DFT results

Calculations on Clᵢ in iridium(IV) oxide (IrO₂) in P4₂/mnm (minimum-energy configuration, Cl_O plus kicked-out O, Cl coordination 3 Ir + 2 O, off-lattice host O) with r²SCAN yield a shortest Cl-Ir distance of 2.16 Å, a shortest Cl-O distance of 2.69 Å and a distance of Cl from the nearest ideal O site (a vacated one) of 0.01 Å.